Simulation summary

MgRhF5 (C2/c) by HSE -> calculated band gap 3.62 eV
Ba$_{2}$Sn$_{3}$Ge$_{2}$ (C2/m) by HSE -> calculated band gap 0.00 eV
LaMnPt$_{2}$ (R-3m) by r²SCAN -> calculated band gap 0.00 eV
RbPbNpCl$_{6}$ (P-31c) by HSE -> calculated band gap 3.79 eV
C$_{18}$H$_{20}$N$_{2}$O$_{4}$S$_{2}$ (P-1) by HSE -> calculated band gap 3.94 eV
Ba$_{3}$Sr$_{2}$CaS$_{6}$ (C2/m) by r2SCAN+rVV10 -> calculated band gap 2.53 eV
C$_{12}$H$_{10}$F$_{3}$N$_{3}$O (P-1) by HSE -> calculated band gap 4.73 eV
Rb2CO3 (P21/c) by r²SCAN -> calculated band gap 4.16 eV
Mg$_{2}$MnGaN$_{4}$ (Pmn2$_{1}$) by HSE -> calculated band gap 1.60 eV
BaYAuTe$_{2}$S (Cmcm) by HSE -> calculated band gap 1.32 eV
Li2AgMnBr6 (P1, triclinic) by HSE -> calculated band gap 0.00 eV
berndtite (stannic sulfide) (P-3m1) by HSE -> calculated band gap 2.32 eV [experiment: band gap 2.31 eV]
La$_{3}$Y (C2/m) by r²SCAN -> calculated band gap 0.00 eV [experiment: La3Y (hexagonal): band gap 0 eV (a metal, no gap)]
RbTaTeO6 (P-31c) by HSE -> calculated band gap 4.04 eV
Bi$_{2}$ZnCrO$_{6}$ (P1) by HSE -> calculated band gap 1.90 eV
C$_{16}$H$_{12}$BrMnN$_{2}$O$_{3}$S (P-1) by r2SCAN+rVV10 -> calculated band gap 1.55 eV
RbKSnBr$_{4}$ (I4mm) by r2SCAN+rVV10 -> calculated band gap 1.20 eV
SrCrSn$_{2}$F$_{8}$ (Pmmm) by HSE -> calculated band gap 3.65 eV
C5H7ClN2O3S (P21/c) by HSE -> calculated band gap 5.09 eV
RbGaSbH (P3m1) by HSE -> calculated band gap 1.44 eV
C$_{2}$H$_{4}$N$_{6}$O$_{2}$ (C2/c) by HSE -> calculated band gap 2.80 eV
PuOsH$_{5}$ (Cmcm) by HSE -> calculated band gap 2.31 eV
C$_{11}$H$_{8}$N$_{2}$OPbS (P-1) by HSE -> calculated band gap 3.09 eV
Ba$_{2}$SrAg (P2$_{1}$2$_{1}$2$_{1}$) by r²SCAN -> calculated band gap 0.00 eV